Simulation summary

With GGA-PBE, we obtain for NbOTe (Pmn21) a density of states within about 0.2 eV of the Fermi level of 0.629 states/eV per atom.

With PBE+D3+SOC, we obtain for magnesium silicon nitride (P-6m2) a density of states within about 0.2 eV of the Fermi level of 0.592 states/eV per atom and a mean Fermi velocity of 2.028 10⁵ m/s.

Calculations on a sheet of CuAlI4 (+0.5% biaxial strain in its plane) with PBE+D3(BJ) (remark: without LO-TO splitting) yield a highest zone-center phonon of 299 cm-1.

With GGA-PBEsol, we obtain for Mg2Re2O7 (Fd-3m) a density of 7.058 g/cm³, a mean distance to the nearest neighbour of 1.997 Å, a lattice constant a of 10.01 Å and a mean distance from the Mg site to its 2 nearest neighbours of 2.167 Å.

Calculations on gamma-germanium nitride with GGA-PBE yield a formation energy of 0.07 eV/atom. When Ge3N4 (phase not stated) is measured, the formation enthalpy is -65.3 kJ/mol (298 K).

With GGA-PBE, we obtain for In3P2As (I-4m2) an elastic constant C44 of 37.94 GPa, a Poisson's ratio (Hill average) of 0.277, a Vickers hardness (empirical estimate) of 4.358 GPa, a longitudinal speed of sound in a polycrystal of 4.395 km/s, a transverse speed of sound in a polycrystal of 2.439 km/s and an elastic Debye temperature of 268.1 K.

Calculations on In3AlO6 (R-3) (R3 order with 12% unlike pairs) with DFT-LDA yield an electron effective mass of 0.20 m_e.

With CHGNet 0.3.0 (machine-learned potential), we obtain for orthorhombic tungsten diphosphide (+1% biaxial (100) strain at constant perpendicular cell length) an energy relative to the unstrained cell of 2.203 meV/atom and a mean in-plane stress, positive in tension of 2.339 GPa.

Calculations on PtHf4C4Sn (P3m1) (in the PtTa4C4Sn lattice) with r²SCAN yield a mean distance to the nearest neighbour of 2.140 Å and a mean distance from the Hf site to its first shell of neighbours of 2.163 Å.

Calculations on La3YO6 (Cm) with GGA-PBEsol yield a shortest distance from Y to its first shell of neighbours of 2.206 Å and a longest distance from Y to its first shell of neighbours of 2.741 Å.

With HSE, we obtain for GaSc3N4 (Pmm2) (at 4 GPa) a theoretical smallest direct gap of 2.463 eV.

With GGA-PBEsol, we obtain for CoPt2NiAl4 (Amm2) (+4.5% biaxial strain in the (001) plane) (remark: doubtful) a longest distance from Al to its first shell of neighbours of 3.107 Å.